Q: What does rev-vdW-DF2 give for the band of the O-H stretch of OH bonded to Hf and Si (one mode per cell) at the reacting site after the step O-HfBr3* + H2O → O-HfBr2(OH)* + HBr (earlier: HfBr4 binds at O-H and loses Br as HBr) on SiO2(101) (α-cristobalite, 4.9 single silanols/nm²) (cell area 1.6 nm²) (remark: such values missed their lab check in r2SCAN+rVV10; the product may have lower forms)?
A: The wave number (harmonic) is 3628 cm^-1.